First-principles data

Au4Ga3Sn3 (P3m1)
functional: DFT (r2SCAN)
reflectance at 450 nm: 77 %
reflectance at 550 nm: 77 %
reflectance at 633 nm: 77 %
reflectance at 650 nm: 76 %

Cu2Si (Cm)
functional: DFT (r2SCAN)
reflectance at 450 nm: 66 %
reflectance at 550 nm: 67 %
reflectance at 633 nm: 65 %
reflectance at 650 nm: 64 %

SrPt3P (P4mm, No. 99)
functional: DFT (r2SCAN)
reflectance at 450 nm: 53 %
reflectance at 550 nm: 56 %
reflectance at 633 nm: 56 %
reflectance at 650 nm: 57 %

Co2SnGe (P2_1/c, No. 14)
functional: DFT (r2SCAN)
reflectance at 450 nm: 43 %
reflectance at 550 nm: 44 %
reflectance at 633 nm: 47 %
reflectance at 650 nm: 48 %

Hf3Zr2 (Cmcm, No. 63)
functional: DFT (r2SCAN)
reflectance at 450 nm: 59 %
reflectance at 550 nm: 60 %
reflectance at 633 nm: 57 %
reflectance at 650 nm: 57 %

TmNi4Au (F-43m, No. 216)
functional: DFT (r2SCAN)
reflectance at 450 nm: 59 %
reflectance at 550 nm: 65 %
reflectance at 633 nm: 66 %
reflectance at 650 nm: 66 %

La2PI2 (P-3m1, No. 164)
functional: r2SCAN+rVV10
reflectance at 450 nm: 21 %
reflectance at 550 nm: 17 %
reflectance at 633 nm: 18 %
reflectance at 650 nm: 19 %

CsPd2Hg (R-3m, No. 166)
functional: DFT (r2SCAN)
reflectance at 450 nm: 42 %
reflectance at 550 nm: 42 %
reflectance at 633 nm: 43 %
reflectance at 650 nm: 43 %

AgTi4S8 (F-43m)
functional: DFT (r2SCAN)
reflectance at 450 nm: 30 %
reflectance at 550 nm: 32 %
reflectance at 633 nm: 37 %
reflectance at 650 nm: 37 %

SrPt2Ga2 (I4/mmm, No. 139)
functional: DFT (r2SCAN)
reflectance at 450 nm: 49 %
reflectance at 550 nm: 64 %
reflectance at 633 nm: 61 %
reflectance at 650 nm: 61 %

Sc4Mg5Hf (P4/mmm, No. 123)
functional: DFT (r2SCAN)
reflectance at 450 nm: 60 %
reflectance at 550 nm: 59 %
reflectance at 633 nm: 56 %
reflectance at 650 nm: 56 %

SrCaPd2Zn2 (P-3m1)
functional: DFT (r2SCAN)
reflectance at 450 nm: 55 %
reflectance at 550 nm: 64 %
reflectance at 633 nm: 60 %
reflectance at 650 nm: 59 %

Pd5AuP2 (Immm, No. 71)
functional: DFT (r2SCAN)
reflectance at 450 nm: 44 %
reflectance at 550 nm: 51 %
reflectance at 633 nm: 62 %
reflectance at 650 nm: 63 %

Sc4HfZn5 (P4/mmm)
functional: DFT (r2SCAN)
reflectance at 450 nm: 47 %
reflectance at 550 nm: 52 %
reflectance at 633 nm: 51 %
reflectance at 650 nm: 51 %

Sc3TlB (Pm-3m)
functional: DFT (r2SCAN)
reflectance at 450 nm: 38 %
reflectance at 550 nm: 47 %
reflectance at 633 nm: 39 %
reflectance at 650 nm: 41 %

Mg5Ga4Sn (P4/mmm, No. 123)
functional: DFT (r2SCAN)
reflectance at 450 nm: 79 %
reflectance at 550 nm: 69 %
reflectance at 633 nm: 83 %
reflectance at 650 nm: 83 %

AuBe5-type ZrNi5 (F-43m)
functional: DFT (r2SCAN)
reflectance at 450 nm: 52 %
reflectance at 550 nm: 58 %
reflectance at 633 nm: 66 %
reflectance at 650 nm: 66 %

Mg3Au4Al7 (C2/m, No. 12)
functional: DFT (r2SCAN)
reflectance at 450 nm: 71 %
reflectance at 550 nm: 68 %
reflectance at 633 nm: 68 %
reflectance at 650 nm: 68 %

MgIn2 (Cmcm, No. 63)
functional: DFT (r2SCAN)
reflectance at 450 nm: 91 %
reflectance at 550 nm: 91 %
reflectance at 633 nm: 91 %
reflectance at 650 nm: 91 %

Mg3ZnBi (P2_1/m, No. 11)
functional: DFT (r2SCAN)
reflectance at 450 nm: 64 %
reflectance at 550 nm: 63 %
reflectance at 633 nm: 63 %
reflectance at 650 nm: 63 %

InNb3S6 (P63/mcm)
functional: DFT (r2SCAN)
reflectance at 450 nm: 40 %
reflectance at 550 nm: 38 %
reflectance at 633 nm: 34 %
reflectance at 650 nm: 33 %

LaAgIn6 (Cmmm, No. 65)
functional: DFT (r2SCAN)
reflectance at 450 nm: 74 %
reflectance at 550 nm: 76 %
reflectance at 633 nm: 78 %
reflectance at 650 nm: 78 %

Pd2Cu (I4/mmm, No. 139)
functional: DFT (r2SCAN)
reflectance at 450 nm: 58 %
reflectance at 550 nm: 66 %
reflectance at 633 nm: 68 %
reflectance at 650 nm: 68 %

VPdAl2 (P4/mmm, No. 123)
functional: DFT (r2SCAN)
reflectance at 450 nm: 54 %
reflectance at 550 nm: 56 %
reflectance at 633 nm: 56 %
reflectance at 650 nm: 56 %

TaCoPd (Cmcm, No. 63)
functional: DFT (r2SCAN)
reflectance at 450 nm: 52 %
reflectance at 550 nm: 53 %
reflectance at 633 nm: 55 %
reflectance at 650 nm: 55 %

BaAu2Sn4 (P4_2/mnm, No. 136)
functional: DFT (r2SCAN)
reflectance at 450 nm: 68 %
reflectance at 550 nm: 70 %
reflectance at 633 nm: 69 %
reflectance at 650 nm: 69 %

Pt7SnGe2 (I4/mmm, No. 139)
functional: DFT (r2SCAN)
reflectance at 450 nm: 57 %
reflectance at 550 nm: 59 %
reflectance at 633 nm: 58 %
reflectance at 650 nm: 59 %

Ca2Ir2GaSn3 (Cm)
functional: DFT (r2SCAN)
reflectance at 450 nm: 43 %
reflectance at 550 nm: 45 %
reflectance at 633 nm: 48 %
reflectance at 650 nm: 50 %

ScZrZn (I4mm)
functional: DFT (r2SCAN)
reflectance at 450 nm: 57 %
reflectance at 550 nm: 55 %
reflectance at 633 nm: 56 %
reflectance at 650 nm: 55 %

Hf2Nb2Ru (I4/mmm, No. 139)
functional: DFT (r2SCAN)
reflectance at 450 nm: 55 %
reflectance at 550 nm: 56 %
reflectance at 633 nm: 56 %
reflectance at 650 nm: 56 %

Sc2Pt2Ga (C2/c, No. 15)
functional: DFT (r2SCAN)
reflectance at 450 nm: 43 %
reflectance at 550 nm: 47 %
reflectance at 633 nm: 55 %
reflectance at 650 nm: 57 %

Mg8Sn4Bi (Pm-3m, No. 221)
functional: DFT (r2SCAN)
reflectance at 450 nm: 65 %
reflectance at 550 nm: 53 %
reflectance at 633 nm: 50 %
reflectance at 650 nm: 50 %